First-principles data

r2SCAN+rVV10 run on amorphous Si3N4 with NH2 and NH surface densities of 4.3 and 4.3 nm⁻², respectively, Zr atom (bonded to 3 N and 5 C, and to N of the surface) of intact adsorbed ZrCp(NMe2)3, coverage 0.86 × 10¹⁴ cm⁻² (remark: one small patch, and a learned potential made the glass; the surface is metastable, as it has a lower form; partly dissociated, with a bond stretched by over 18%; a bond of the surface opens) finished: shortest Zr–N bond length = 2.08 angstrom, d_max(Zr–N) = 2.53 angstrom, shortest Zr–C bond length = 2.51 angstrom, d_max(Zr–C) = 2.54 angstrom, length of the Zr-N bond to the substrate = 2.39 angstrom, Δz above the uppermost heavy atom of the adsorbate-free surface = 1.6 angstrom